{"compound": "BaBi2S4", "space_group": "#63", "method": "HSE06", "calculated minimum vertical gap between the valence and conduction bands [eV]": 1.46, "calculated band gap in the presence of spin-orbit coupling [eV]": 0.72, "calculated smallest same-k valence-to-conduction gap with SOC [eV]": 0.72}
{"compound": "CsTi5Te8", "space_group": "C2/m", "method": "r2SCAN+rVV10", "Cs 5p electron count per atom (filled states)": 6.0, "DOS-weighted average of E − EF over occupied Cs 5p states [eV]": -9.50, "Ti 3d electron count per atom (filled states)": 2.9, "DOS-weighted average of E − EF over occupied Ti 3d states [eV]": -2.11, "Te 5s electron count per atom (filled states)": 1.8, "DOS-weighted average of E − EF over occupied Te 5s states [eV]": -11.60}
{"compound": "MnHCO3", "space_group": "#14", "method": "HSE06", "calculated band gap Eg [eV]": 3.2}
{"compound": "CsPdCl3", "space_group": "Ibam", "method": "r2SCAN+rVV10", "volume per atom [Å³/atom]": 30}
{"compound": "SnF4", "space_group": "Cmmm", "method": "r2SCAN+rVV10", "mean atoms-in-molecules (AIM) charge on Sn [e]": 2.82, "mean atoms-in-molecules (AIM) charge on F [e]": -0.70}
{"compound": "Ag8CaIn4", "space_group": "#139", "method": "r2SCAN", "CIE 1976 lightness": 89, "a*": 1, "CIELAB yellow-blue coordinate b*": 6, "CIELAB chroma": 6}
{"compound": "LaNi2Sn2", "space_group": "#129", "method": "r2SCAN", "wavelength at the reflectance minimum [nm]": 410, "reflectance at the dip [%]": 35}
{"compound": "Rb2CaTa2O7", "space_group": "I4/mmm", "method": "HSE06", "calculated minimum vertical gap between the valence and conduction bands [eV]": 4.17, "calculated band gap in the presence of spin-orbit coupling [eV]": 3.58, "calculated smallest same-k valence-to-conduction gap with SOC [eV]": 4.08}
{"compound": "Br6CsNiRh", "space_group": "#149", "method": "r2SCAN+U+rVV10", "formation energy from the elements [eV atom⁻¹]": -0.9}
{"compound": "ScPdAuIn", "space_group": "F-43m", "method": "r2SCAN", "DOS at EF [per eV per atom]": 0.48}
{"compound": "Hf3Ir2Zn", "space_group": "#65", "method": "r2SCAN", "incompressibility [GPa]": 182}
{"compound": "La3SbO7", "space_group": "P-1", "method": "r2SCAN shifted to the HSE06 gap", "n(589 nm) at 26° from the b axis": 2.00, "589 nm refractive index along an indicatrix axis inclined at 15° to a": 2.01, "refractive index n for 589 nm light polarised at 16° to the c axis": 2.01}
{"compound": "AgVZr2", "space_group": "#123", "method": "r2SCAN", "Zr 4d electron count per atom (filled states)": 3.2, "DOS-weighted average of E − EF over occupied Zr 4d states [eV]": -1.68, "V 3d electron count per atom (filled states)": 3.8, "DOS-weighted average of E − EF over occupied V 3d states [eV]": -1.49, "Ag 4d electron count per atom (filled states)": 9.7, "DOS-weighted average of E − EF over occupied Ag 4d states [eV]": -5.40}
{"compound": "Na2Ni2S4Ti", "space_group": "#12", "method": "r2SCAN with spin–orbit coupling", "MAE density [MJ/m³]": 0.16, "magnetic anisotropy ΔE [meV per magnetic atom]": 0.074, "total spin magnetisation (μ₀M_spin) [T]": 0.12}
{"compound": "GaPt2SiSr", "space_group": "#129", "method": "r2SCAN", "DOS at EF [per eV per atom]": 0.54}
{"compound": "LaO6PdSb", "space_group": "#149", "method": "r2SCAN", "Sb 5s electron count per atom (filled states)": 0.7, "DOS-weighted average of E − E_VBM over occupied Sb 5s states [eV]": -7.60, "Sb 5p electron count per atom (filled states)": 1.0, "DOS-weighted average of E − E_VBM over occupied Sb 5p states [eV]": -4.50, "O 2p electron count per atom (filled states)": 4.9, "DOS-weighted average of E − E_VBM over occupied O 2p states [eV]": -2.48}
{"compound": "H8Zr5", "space_group": "#87", "method": "r2SCAN", "resistivity–mean free path product along the worst axis [×10⁻¹⁶ Ω m²]": 20.7}
{"compound": "InMnV6", "space_group": "#200", "method": "r2SCAN", "imaginary dielectric function ε2 (interband only) at 3 eV": 20, "imaginary dielectric function ε2 (interband only) at 5 eV": 7.3}
{"compound": "GaCrTaO6", "space_group": "P42nm", "method": "r2SCAN+U", "energy above hull (E_hull) [meV atom⁻¹]": 58, "calculated density [g/cc]": 7.09, "formation energy with SOC [eV atom⁻¹]": -2.490}
{"compound": "GeSe3Te4Y8", "space_group": "#166", "method": "r2SCAN+rVV10", "partial DOS of Y 4d states at EF per eV and Y atom": 0.68, "partial DOS of Ge 4s states at EF per eV and Ge atom": 0.007, "partial DOS of Ge 4p states at EF per eV and Ge atom": 0.089, "partial DOS of Te 5s states at EF per eV and Te atom": 0.005, "partial DOS of Te 5p states at EF per eV and Te atom": 0.085, "partial DOS of Se 4p states at EF per eV and Se atom": 0.050}
{"compound": "AlCa2F8", "space_group": "#12", "method": "r2SCAN", "Al 3p electron count per atom (filled states)": 0.4, "DOS-weighted average of E − E_VBM over occupied Al 3p states [eV]": -3.42, "F 2p electron count per atom (filled states)": 5.7, "DOS-weighted average of E − E_VBM over occupied F 2p states [eV]": -1.79}
{"compound": "Br4PbSn", "space_group": "#10", "method": "r2SCAN shifted to the HSE06 gap with spin–orbit coupling", "calculated onset–gap separation (E_onset − E_gap) [eV]": 0.31, "optical absorption edge at 10 μm⁻¹ (direct transitions only) [eV]": 3.61, "coefficient of direct absorption for 589 nm light [per μm]": 0.00, "ideal PCE at 0.5 μm absorber thickness (direct transitions only) [%]": 7.4}
{"compound": "C14H14CoN8O2", "space_group": "P21/c", "method": "r2SCAN+rVV10", "energy above hull (E_hull) [meV atom⁻¹]": 288, "cohesive energy Ec [eV atom⁻¹]": 4.89, "calculated density [g/cc]": 1.72}
{"compound": "Fe3O14P4Pb", "space_group": "#14", "method": "r2SCAN+U", "mean atoms-in-molecules (AIM) charge on Pb [e]": 1.58, "mean atoms-in-molecules (AIM) charge on Fe [e]": 1.55, "mean atoms-in-molecules (AIM) charge on P [e]": 3.87, "mean atoms-in-molecules (AIM) charge on O [e]": -1.55}